Calculations on RhPoAt (#12) with r2SCAN+rVV10 yield a theoretical band gap including spin-orbit coupling of 0.00 eV.
With r2SCAN, we obtain for Zn₅IrZr₆ (#65) a Zr–Ir nearest-neighbor distance of 2.85 angstrom and a Zr–Zn nearest-neighbor distance of 2.86 angstrom.
Calculations on Ga₃In₅Ba₂ (#115) with r2SCAN yield an average QTAIM atomic volume of Ba of 28.7 Å^3, an average QTAIM atomic volume of In of 28.5 Å^3 and an average QTAIM atomic volume of Ga of 24.0 Å^3.
Calculations on CuPSe (Pnma) with r2SCAN yield a ρλ along the worst axis of 108 ×10⁻¹⁶ Ω m².
With r2SCAN, we obtain for AuCu₆Ni (#123) a mean net atomic charge of Ni from Bader analysis of -0.07 e, a mean net atomic charge of Cu from Bader analysis of 0.11 e and a mean net atomic charge of Au from Bader analysis of -0.57 e.
Calculations on Al₁₂Sr (#139) with r2SCAN (remark: metallic, and in good metals electrons carry most of the heat) yield a ratio of bulk to shear moduli (K/G) of 2.29, a longitudinal elastic wave velocity (vl) of 6.34 km/s, a speed of sound (transverse waves) of 3.33 km/s, an average elastic wave velocity vm of 3.73 km/s, a ΘD of 423 K and a κ_min of 1.0 W m-1 K-1.
With r2SCAN, we obtain for ZrCu3Al2 (P6/mmm) a Cu–Al nearest-neighbor distance of 2.45 angstrom and a Zr–Al nearest-neighbor distance of 2.94 angstrom.
With r2SCAN, we obtain for Ru₂HfSc (#123) an average interband dielectric loss factor ε″ over the 800–2500 nm band of 10.
With r2SCAN+rVV10 shifted to the HSE06 gap, we obtain for C₁₃H₂₁NaO₄ (#1) a photon energy at which the direct absorption coefficient reaches 1 μm⁻¹ of 5.23 eV, a theoretical absorption onset energy minus bandgap of 0.00 eV, a photon energy at which the direct absorption coefficient reaches 10 μm⁻¹ of 5.35 eV, an α_dir(589 nm) of 0.00 per μm and an ideal solar cell efficiency for a 0.5 μm thick absorber with direct absorption only of 0.0 %.
Calculations on PdW₄V₅ (#123) with r2SCAN yield an ε″ (interband, 3 eV) of 21 and an ε″ (interband, 5 eV) of 18.
Calculations on Cs2KAu3As2 (R-3m) with r2SCAN+rVV10 shifted to the HSE06 gap yield a theoretical absorption onset energy minus bandgap of 0.45 eV, a photon energy at which the direct absorption coefficient reaches 10 μm⁻¹ of 2.33 eV, an α_dir(589 nm) of 0.38 per μm and an ideal solar cell efficiency for a 0.5 μm thick absorber with direct absorption only of 15.5 %.
Calculations on C₇H₄Cl₄FGaO (#11) with r2SCAN+rVV10 yield an energy above the ground-state hull of 194 meV atom⁻¹, a cohesive energy of the solid of 4.75 eV per atom and a mass per unit volume of 1.99 g/cm³.